Relaxed structures from a DFT study of Zn on Ga's site at the As core of the perfect 60° dislocation in GaAs (F-43m)

They can include metastable forms and reference structures, such as a clean host or a free molecule. Learned potentials proposed many of the starting structures, and made any amorphous part.

The defect in the dipole's cell (As288Ga287Zn), relaxed in r2SCAN:
576
Lattice="18.9511 -19.7375 -0.8986 22.6495 19.7375 0.508 0 0 16.0337" pbc="T T T"
As 24.823 -0.431 -0.227
As 23.013 -3.706 0.011
Ga 18.331 -2.877 -0.006
Ga 25.32 -2.868 0.015
Ga 23.182 -6.171 0.141
As 16.093 -3.752 0.08
As 20.653 -16.863 0.21
Ga 23.041 -16.034 0.196
As 23.196 -13.562 0.236
As 25.608 -10.269 0.234
Ga 20.932 -9.454 0.222
As 20.875 -6.992 0.162
As 27.958 -6.917 0.207
Ga 16.268 -6.192 0.22
As 30.336 -3.433 0.19
Ga 16.128 -16.038 0.268
As 16.28 -13.583 0.328
Ga 25.558 -12.76 0.254
Ga 18.586 -12.744 0.265
As 18.627 -10.286 0.267
Ga 27.955 -9.437 0.271
Ga 30.3 -5.99 0.273
Ga 14.072 -9.479 0.385
As 14.012 -7.058 0.387
Ga 11.644 -3.02 0.417
As 11.136 -0.652 0.399
As 11.788 -10.289 0.512
Ga 32.875 -2.738 0.496
Ga 9.476 -6.363 0.621
As 7.163 -7.048 0.726
As 9.467 -3.985 0.746
As 40.42 -0.438 0.668
As 33.501 -0.318 0.74
Ga 35.913 0.444 0.695
As 36.464 2.867 0.839
Ga 5.176 -2.853 0.871
Ga 8.151 0.307 1.044
Ga 1.193 0.439 1.049
Ga 32.141 3.971 1.01
Ga 34.448 7.044 0.962
As 5.71 -0.44 1.062
As 8.823 2.738 1.138
As 29.904 3.113 1.147
As 32.134 6.359 1.063
As 11.314 6.001 1.249
Ga 27.563 7.078 1.243
Ga 29.816 10.284 1.166
Ga 11.345 3.443 1.26
Ga 13.647 6.921 1.325
As 13.656 9.445 1.275
As 27.524 9.497 1.26
Ga 15.999 10.271 1.349
Ga 25.334 13.591 1.34
Ga 25.446 3.744 1.416
As 18.403 6.152 1.408
As 25.314 6.189 1.355
Ga 20.709 6.982 1.405
As 20.669 9.444 1.377
Ga 22.973 10.282 1.353
As 23.029 12.738 1.382
As 16.062 12.76 1.355
Ga 18.422 13.556 1.398
As 25.507 16.041 1.421
As 14.447 -0.542 1.537
As 16.248 2.834 1.46
As 23.21 2.861 1.507
Ga 18.55 3.685 1.492
As 18.619 16.02 1.461
Ga 20.994 16.863 1.468
Ga 16.674 0.386 1.67
Ga 23.62 0.422 1.734
As 21.363 -0.438 1.75
As 28.273 -0.355 1.775
As 19.516 -3.715 2.021
Ga 21.793 -2.879 1.984
As 26.603 -3.654 2.063
Ga 14.931 -2.922 2.068
Ga 28.948 -2.769 2.122
Ga 30.269 0.905 2.066
Ga 19.544 -16.026 2.221
Ga 22.047 -12.739 2.24
As 22.097 -10.27 2.229
Ga 24.426 -9.451 2.227
As 17.422 -7.013 2.225
As 24.389 -6.974 2.162
Ga 19.7 -6.171 2.157
Ga 26.716 -6.135 2.186
As 17.205 -16.885 2.26
As 19.715 -13.566 2.264
Ga 15.186 -12.73 2.346
As 29.118 -10.317 2.294
Ga 17.487 -9.461 2.275
As 31.475 -6.886 2.308
As 15.203 -10.296 2.375
Ga 12.875 -6.266 2.411
As 12.75 -3.857 2.399
Ga 10.643 -9.521 2.54
Ga 33.852 -6.122 2.455
As 34.012 -3.637 2.507
As 10.616 -7.124 2.598
Ga 36.449 -2.863 2.571
As 36.966 -0.432 2.69
Ga 39.349 0.419 2.68
Ga 6.078 -6.202 2.754
Ga 8.467 -3.088 2.792
Ga 32.57 0.731 2.788
As 6.162 -3.772 2.857
Ga 35.466 3.788 2.863
As 35.543 6.21 2.945
As 2.271 -0.416 3.046
As 33.174 3.086 2.982
As 9.053 -0.722 3.097
Ga 4.656 0.433 3.066
As 5.211 2.862 3.107
Ga 7.661 3.617 3.134
Ga 30.999 7.117 3.09
As 30.967 9.518 3.147
Ga 28.763 3.906 3.168
As 7.762 6.112 3.163
As 28.719 6.313 3.23
Ga 10.14 6.888 3.232
As 12.665 2.704 3.305
As 24.114 9.458 3.349
Ga 12.486 10.319 3.258
Ga 26.395 10.309 3.28
As 26.428 12.744 3.329
Ga 13.147 0.235 3.42
As 26.599 2.916 3.426
Ga 14.983 3.634 3.422
As 14.876 6.121 3.354
As 21.882 6.161 3.414
Ga 17.202 6.965 3.398
Ga 24.161 7.009 3.364
As 17.178 9.443 3.362
Ga 19.507 10.263 3.381
As 19.572 12.729 3.4
Ga 21.901 13.565 3.395
Ga 24.436 16.89 3.439
As 19.764 2.858 3.522
Ga 22.038 3.704 3.495
As 22.098 16.022 3.462
As 17.901 -0.444 3.72
Ga 20.16 0.412 3.714
Ga 27.044 0.5 3.727
As 24.823 -0.431 3.781
As 23.013 -3.705 4.019
Ga 18.335 -2.878 4.003
Ga 25.32 -2.868 4.023
Ga 23.181 -6.169 4.149
As 16.097 -3.754 4.091
As 20.65 -16.862 4.22
Ga 23.034 -16.031 4.217
As 23.194 -13.561 4.246
As 25.609 -10.275 4.24
Ga 20.932 -9.455 4.231
As 20.875 -6.992 4.17
As 27.958 -6.919 4.215
Ga 16.27 -6.193 4.229
As 30.335 -3.434 4.198
Ga 16.128 -16.037 4.277
As 16.28 -13.583 4.337
Ga 25.559 -12.769 4.263
Ga 18.585 -12.743 4.275
As 18.627 -10.286 4.275
Ga 27.954 -9.44 4.279
Ga 30.299 -5.992 4.281
Ga 14.073 -9.482 4.395
As 14.015 -7.061 4.399
Ga 11.646 -3.02 4.423
As 11.142 -0.646 4.397
As 11.789 -10.291 4.521
Ga 32.874 -2.739 4.504
Ga 9.478 -6.369 4.629
As 7.164 -7.048 4.735
As 40.426 -0.437 4.674
As 33.499 -0.318 4.749
Ga 35.91 0.445 4.705
As 9.471 -3.988 4.756
As 36.464 2.867 4.848
Ga 5.175 -2.855 4.887
Ga 32.141 3.971 5.018
Ga 34.449 7.042 4.97
As 5.707 -0.439 5.081
Ga 8.134 0.33 5.077
Ga 1.201 0.439 5.056
As 32.134 6.358 5.071
As 8.822 2.744 5.151
As 29.904 3.112 5.155
Ga 29.817 10.283 5.174
Ga 11.356 3.445 5.274
As 11.314 6.001 5.259
Ga 13.648 6.921 5.335
Ga 27.564 7.077 5.252
As 13.656 9.444 5.284
As 27.524 9.497 5.268
Ga 25.446 3.744 5.424
As 18.404 6.152 5.417
As 25.314 6.189 5.364
Ga 20.709 6.982 5.413
As 20.669 9.444 5.386
Ga 16 10.27 5.358
Ga 22.973 10.282 5.361
As 23.029 12.739 5.39
As 16.063 12.76 5.364
Ga 18.423 13.556 5.406
Ga 25.334 13.591 5.35
As 25.506 16.042 5.431
As 14.449 -0.542 5.549
As 16.251 2.835 5.471
As 23.211 2.861 5.515
Ga 18.552 3.686 5.501
As 18.621 16.021 5.468
Ga 20.996 16.863 5.476
Ga 16.677 0.387 5.676
Ga 23.621 0.422 5.743
As 21.364 -0.438 5.76
As 28.273 -0.356 5.784
As 19.517 -3.716 6.031
Ga 21.794 -2.879 5.994
As 26.603 -3.654 6.071
Ga 14.931 -2.925 6.077
Ga 28.948 -2.769 6.13
Ga 30.269 0.905 6.076
Ga 19.545 -16.026 6.234
As 22.096 -10.27 6.238
Ga 24.426 -9.451 6.233
As 17.422 -7.014 6.235
As 24.389 -6.974 6.169
Ga 19.701 -6.171 6.166
Ga 26.716 -6.135 6.194
As 17.205 -16.885 6.269
As 19.715 -13.566 6.273
Ga 22.047 -12.739 6.252
As 29.118 -10.318 6.303
Ga 17.488 -9.461 6.285
As 31.475 -6.886 6.316
Ga 15.186 -12.731 6.355
As 15.203 -10.297 6.384
Ga 12.873 -6.263 6.419
As 12.748 -3.852 6.41
Ga 10.643 -9.523 6.547
Ga 33.852 -6.123 6.463
As 34.013 -3.637 6.515
As 10.617 -7.126 6.605
Ga 36.45 -2.863 6.579
As 36.967 -0.433 6.696
Ga 39.351 0.419 6.686
Ga 6.077 -6.204 6.764
Ga 8.465 -3.092 6.802
Ga 32.57 0.731 6.797
As 6.16 -3.774 6.87
Ga 35.466 3.789 6.872
As 33.174 3.086 6.991
As 35.543 6.211 6.954
As 9.047 -0.727 7.101
As 2.27 -0.415 7.056
Ga 4.654 0.432 7.091
As 5.211 2.861 7.12
Ga 30.999 7.117 7.099
Ga 7.662 3.614 7.158
Ga 28.763 3.906 7.177
As 7.762 6.11 7.174
As 28.719 6.313 7.238
Ga 10.14 6.887 7.245
As 30.967 9.517 7.156
As 12.666 2.704 7.318
Ga 12.486 10.319 7.267
Ga 26.395 10.308 7.288
As 26.428 12.743 7.339
Ga 13.148 0.233 7.43
As 26.599 2.915 7.434
Ga 14.983 3.635 7.432
As 14.877 6.122 7.364
As 21.882 6.161 7.423
Ga 17.203 6.965 7.407
Ga 24.161 7.008 7.372
As 17.178 9.444 7.371
As 24.113 9.457 7.358
Ga 19.507 10.263 7.39
As 19.571 12.729 7.408
Ga 21.901 13.565 7.404
As 19.764 2.859 7.531
Ga 22.038 3.704 7.504
As 22.098 16.022 7.471
Ga 24.435 16.89 7.452
As 17.899 -0.444 7.729
Ga 20.159 0.412 7.722
Ga 27.044 0.499 7.736
As 24.823 -0.431 7.79
As 23.014 -3.706 8.028
Ga 18.334 -2.877 8.012
Ga 25.321 -2.868 8.031
As 16.096 -3.753 8.101
As 20.654 -16.863 8.23
Ga 23.041 -16.034 8.236
As 25.608 -10.27 8.246
Ga 20.932 -9.454 8.24
As 20.876 -6.992 8.179
As 27.958 -6.917 8.222
Ga 16.269 -6.193 8.238
Ga 23.182 -6.171 8.157
As 30.336 -3.433 8.206
Ga 16.128 -16.038 8.286
As 16.28 -13.583 8.346
As 23.196 -13.562 8.256
Ga 25.559 -12.762 8.271
Ga 18.586 -12.744 8.285
As 18.627 -10.287 8.285
Ga 27.955 -9.437 8.287
Ga 30.3 -5.99 8.289
Ga 14.073 -9.481 8.403
As 14.014 -7.06 8.406
Ga 11.641 -3.016 8.434
As 11.139 -0.64 8.4
As 11.788 -10.288 8.531
Ga 32.875 -2.738 8.512
Ga 9.478 -6.37 8.635
As 7.163 -7.049 8.745
As 40.422 -0.438 8.681
Ga 35.913 0.444 8.712
As 9.469 -3.992 8.764
As 33.501 -0.318 8.757
Ga 5.175 -2.853 8.903
As 36.464 2.867 8.857
Ga 32.141 3.971 9.027
Ga 34.448 7.044 8.98
As 5.71 -0.441 9.096
Ga 8.155 0.305 9.108
Ga 1.195 0.439 9.066
As 32.134 6.359 9.08
As 8.826 2.734 9.166
As 29.904 3.113 9.164
Ga 29.816 10.283 9.183
Ga 11.349 3.443 9.286
As 11.315 6.001 9.269
Ga 13.647 6.922 9.345
Ga 27.563 7.077 9.26
As 13.656 9.445 9.292
As 27.523 9.496 9.277
Ga 25.446 3.744 9.433
As 18.404 6.153 9.425
As 25.314 6.189 9.372
Ga 20.709 6.982 9.422
As 20.669 9.444 9.394
Ga 16 10.271 9.366
Ga 22.973 10.282 9.37
As 23.028 12.738 9.399
As 16.063 12.76 9.372
Ga 18.423 13.556 9.415
Ga 25.333 13.591 9.36
As 25.506 16.041 9.441
As 16.249 2.836 9.481
As 23.21 2.861 9.524
Ga 18.551 3.687 9.51
As 18.62 16.02 9.477
Ga 20.995 16.863 9.484
As 14.447 -0.538 9.559
Ga 16.674 0.389 9.685
As 21.362 -0.439 9.768
As 28.274 -0.355 9.792
Ga 23.619 0.422 9.751
As 19.516 -3.715 10.039
Ga 21.793 -2.88 10.002
As 26.603 -3.654 10.08
Ga 14.927 -2.921 10.085
Ga 28.949 -2.769 10.139
Ga 30.27 0.905 10.084
Ga 19.545 -16.028 10.242
As 22.097 -10.27 10.246
Ga 24.427 -9.452 10.242
As 17.422 -7.013 10.244
As 24.39 -6.974 10.178
Ga 19.7 -6.171 10.174
Ga 26.717 -6.135 10.203
As 17.205 -16.886 10.278
As 19.716 -13.567 10.281
Ga 22.048 -12.738 10.26
As 29.12 -10.312 10.31
Ga 17.487 -9.46 10.293
As 31.476 -6.883 10.324
Ga 15.186 -12.73 10.363
As 15.203 -10.296 10.393
Ga 12.872 -6.262 10.426
As 12.745 -3.852 10.417
Ga 33.853 -6.121 10.471
As 34.013 -3.636 10.523
Ga 10.641 -9.517 10.558
As 10.613 -7.12 10.617
Ga 36.45 -2.863 10.587
As 36.968 -0.432 10.705
Ga 39.351 0.419 10.695
Ga 6.074 -6.201 10.772
Ga 8.463 -3.078 10.804
Ga 32.571 0.731 10.805
As 6.16 -3.777 10.883
Ga 35.466 3.789 10.88
As 33.174 3.086 10.999
As 35.543 6.211 10.963
As 8.98 -0.731 11.15
As 2.266 -0.417 11.06
Ga 4.655 0.419 11.115
As 5.227 2.853 11.131
Ga 30.999 7.118 11.108
Ga 7.686 3.625 11.183
Ga 28.763 3.907 11.186
As 7.764 6.121 11.176
As 28.719 6.313 11.247
As 30.966 9.519 11.165
As 12.658 2.708 11.332
Ga 10.141 6.895 11.253
Ga 12.488 10.323 11.275
Ga 26.394 10.307 11.297
As 26.426 12.741 11.347
Ga 13.125 0.231 11.433
As 26.599 2.916 11.443
Ga 14.974 3.634 11.44
As 14.876 6.124 11.373
As 21.881 6.16 11.431
Ga 17.202 6.965 11.415
Ga 24.16 7.008 11.38
As 17.178 9.444 11.379
As 24.112 9.456 11.366
Ga 19.507 10.263 11.398
As 19.571 12.729 11.416
Ga 21.9 13.564 11.413
As 19.763 2.858 11.54
Ga 22.037 3.704 11.512
As 22.096 16.021 11.479
Ga 24.433 16.89 11.46
As 17.896 -0.443 11.738
Ga 20.156 0.412 11.732
Ga 27.044 0.499 11.744
As 24.823 -0.431 11.799
As 23.014 -3.706 12.036
Ga 18.331 -2.877 12.02
Ga 25.321 -2.868 12.04
As 16.093 -3.751 12.108
As 20.655 -16.865 12.237
Ga 23.043 -16.035 12.233
Ga 20.932 -9.454 12.248
As 20.875 -6.992 12.187
As 27.958 -6.916 12.232
Ga 16.268 -6.191 12.246
Ga 23.182 -6.17 12.166
As 30.336 -3.432 12.215
Ga 16.128 -16.038 12.294
As 23.198 -13.563 12.263
Ga 25.562 -12.765 12.278
Ga 18.586 -12.744 12.292
As 18.627 -10.287 12.293
As 25.609 -10.271 12.257
Ga 27.955 -9.437 12.296
Ga 30.3 -5.99 12.298
As 16.28 -13.583 12.354
Ga 14.072 -9.479 12.411
As 14.012 -7.058 12.414
Ga 11.631 -3.003 12.433
As 11.106 -0.64 12.384
As 11.787 -10.288 12.539
Ga 32.875 -2.738 12.521
Ga 9.474 -6.354 12.648
As 40.424 -0.438 12.69
Ga 35.912 0.444 12.721
As 7.163 -7.047 12.752
As 9.459 -3.976 12.78
As 33.501 -0.317 12.765
Ga 5.159 -2.838 12.907
As 36.464 2.867 12.865
Ga 32.141 3.971 13.035
Ga 34.448 7.044 12.988
As 5.721 -0.458 13.098
Ga 1.199 0.436 13.073
Zn 8.094 0.387 13.098
As 32.134 6.359 13.088
As 8.847 2.746 13.173
As 29.904 3.113 13.172
Ga 29.816 10.285 13.191
Ga 11.318 3.463 13.286
As 11.322 6.015 13.275
Ga 27.563 7.078 13.268
As 13.659 9.452 13.301
As 27.524 9.497 13.285
Ga 25.446 3.744 13.441
As 18.402 6.152 13.434
As 25.314 6.189 13.381
Ga 13.648 6.931 13.352
Ga 20.708 6.981 13.43
As 20.667 9.442 13.403
Ga 16.001 10.274 13.375
Ga 22.971 10.28 13.378
As 23.026 12.736 13.408
As 16.064 12.762 13.38
Ga 18.424 13.557 13.423
Ga 25.33 13.589 13.368
As 25.501 16.035 13.449
As 16.246 2.835 13.487
As 23.21 2.861 13.532
Ga 18.548 3.685 13.518
As 18.62 16.021 13.485
Ga 20.995 16.863 13.493
As 14.436 -0.539 13.563
Ga 16.665 0.387 13.693
As 21.362 -0.439 13.776
As 28.274 -0.355 13.801
Ga 23.619 0.422 13.76
As 19.516 -3.715 14.047
Ga 21.793 -2.88 14.01
As 26.603 -3.654 14.089
Ga 14.923 -2.919 14.092
Ga 28.949 -2.769 14.147
Ga 30.27 0.905 14.093
Ga 19.545 -16.028 14.246
As 24.39 -6.974 14.186
Ga 19.7 -6.171 14.182
Ga 26.717 -6.135 14.211
As 17.205 -16.886 14.286
As 19.716 -13.567 14.289
Ga 22.048 -12.738 14.266
As 22.097 -10.27 14.255
As 29.12 -10.312 14.32
Ga 17.487 -9.46 14.301
Ga 24.427 -9.452 14.25
As 17.421 -7.013 14.251
As 31.476 -6.883 14.333
Ga 15.186 -12.73 14.371
As 15.203 -10.296 14.4
Ga 12.87 -6.258 14.434
As 12.739 -3.848 14.418
Ga 33.853 -6.121 14.48
As 34.013 -3.636 14.532
Ga 10.642 -9.518 14.565
As 10.614 -7.121 14.623
Ga 36.45 -2.863 14.596
As 36.968 -0.432 14.714
Ga 39.352 0.419 14.703
Ga 6.082 -6.192 14.78
Ga 8.472 -3.034 14.828
Ga 32.571 0.731 14.813
As 6.173 -3.765 14.879
Ga 35.466 3.789 14.888
As 33.174 3.086 15.008
As 35.543 6.211 14.971
As 9.09 -0.68 15.087
As 2.261 -0.418 15.077
Ga 4.649 0.419 15.075
As 5.226 2.853 15.129
Ga 7.684 3.63 15.145
Ga 30.999 7.118 15.116
Ga 28.763 3.907 15.194
As 7.763 6.124 15.194
As 30.966 9.518 15.173
As 12.655 2.709 15.324
As 28.719 6.313 15.255
Ga 10.141 6.896 15.257
Ga 12.487 10.323 15.284
Ga 26.396 10.311 15.305
Ga 13.128 0.236 15.445
Ga 14.973 3.632 15.447
As 14.875 6.122 15.379
As 21.882 6.16 15.439
Ga 17.201 6.964 15.424
Ga 24.161 7.009 15.389
As 17.178 9.443 15.388
As 24.114 9.458 15.375
Ga 19.506 10.263 15.407
As 19.57 12.728 15.425
As 26.432 12.746 15.355
Ga 21.899 13.564 15.421
As 19.763 2.858 15.547
As 26.599 2.916 15.451
Ga 22.038 3.704 15.52
As 22.095 16.021 15.489
Ga 24.43 16.889 15.466
As 17.895 -0.444 15.744
Ga 20.156 0.411 15.739
Ga 27.044 0.499 15.753
